α-quartz SiO2(0001) with 9.7 geminal silanols per nm², etch step (*O)SiF3 + H2O(g) → *OH + SiF3(OH)(g) (H2O breaking the last Si-O back bond; once the site has reacted with 1 HF), 1.44 nm² cell by rev-vdW-DF2//r2SCAN+rVV10 (remark: r2SCAN+rVV10 missed its lab check on barriers) -> activation energy E$_{a}$, referenced to the adsorbed state 1.24 eV, ΔE$_{TS}$ (relative to the separated reactants) 0.86 eV, reverse activation energy from the adsorbed products 1.31 eV, E$_{a}$,overall (largest rise from any state to a later one, incl. desorption) 1.24 eV
H-terminated Si(001)-(2×1) under −1.5% biaxial strain, reaction Si2H6(g) + H* → SiH3* + SiH4(g) (exchange with a surface group; the molecule's Si atom gives one of its own H atoms to the leaving group, and takes the surface's) at a surface Si atom, in-plane supercell area 2.29 nm² by RPBE//r2SCAN+rVV10 (remark: not checked against measurements) -> E$_{a}$ (relative to the adsorbed state) 1.53 eV, energy of the transition state above the separated reactants 1.94 eV, reverse activation energy from the adsorbed products 1.85 eV, E$_{a}$,overall incl. desorption (largest energy increase from any state to a later one) 1.94 eV